Computed values

HSE06 gives a substitutional Au impurity at the In site in InP (charge state +1, total spin 3/2, approximate point group Td (-43m)) (remark: the ground state is unsure) a total spin population on the Au atoms of 0.47 electrons, a total spin population on the In atoms of 0.21 electrons and a total spin population on the P atoms of 2.33 electrons.
DD-PBE0 on HSE06 geometries gives a substitutional Au atom in diamond (C) (charge state 0, total spin 3/2, approximate point group Td (-43m)) a total spin population on the Au atoms of 0.64 electrons and a total spin population on the C atoms of 2.36 electrons.